r²SCAN+U run on monoclinic CaVO3 [P2_1/c, no. 14] finished: max. atomic moment = 0.84 μB, magnetic polarization J = 0.22 T, ferromagnetic stabilization energy relative to the lowest competing magnetic order = 7.2 meV per magnetic atom
r²SCAN run on VSiC2 [R-3m] finished: max. atomic moment = 0.59 μB, magnetic polarization J = 0.22 T, abs((N_↑ − N_↓)/(N_↑ + N_↓)) at EF = 21 %, ferromagnetic stabilization energy relative to the lowest competing magnetic order = 10 meV per magnetic atom
r²SCAN run on rhombohedral Mg3IrO6 [R-3, no. 148] finished: max. atomic moment = 1.18 μB, magnetic polarization J = 0.00 T, ferromagnetic stabilization energy relative to the lowest competing magnetic order = -60 meV per magnetic atom
r²SCAN run on monoclinic NiRuSe4 [P2_1/c, no. 14] finished: max. atomic moment = 1.19 μB, magnetic polarization J = 0.00 T, ferromagnetic stabilization energy relative to the lowest competing magnetic order = -78 meV per magnetic atom
r²SCAN+U run on orthorhombic Fe3F8 [Cmmm, no. 65] (remark: the magnetic order is undecided) finished: max. atomic moment = 4.02 μB, magnetic polarization J = 0.00 T, ferromagnetic stabilization energy relative to the lowest competing magnetic order = -36 meV per magnetic atom
r²SCAN+U run on tetragonal Rb2VOCl4 [P4mm, no. 99] (remark: the magnetic order is undecided) finished: max. atomic moment = 0.72 μB, magnetic polarization J = 0.05 T, ferromagnetic stabilization energy relative to the lowest competing magnetic order = 0.0 meV per magnetic atom
r²SCAN+U run on sodium vanadium jarosite (NaV3(SO4)2(OH)6) (remark: the magnetic order is undecided) finished: max. atomic moment = 1.56 μB, magnetic polarization J = 0.27 T, ferromagnetic stabilization energy relative to the lowest competing magnetic order = 0.0 meV per magnetic atom
r²SCAN+U run on hexagonal CsMnVO4 [P6_3, no. 173] finished: max. atomic moment = 3.97 μB, magnetic polarization J = 0.00 T, ferromagnetic stabilization energy relative to the lowest competing magnetic order = -6 meV per magnetic atom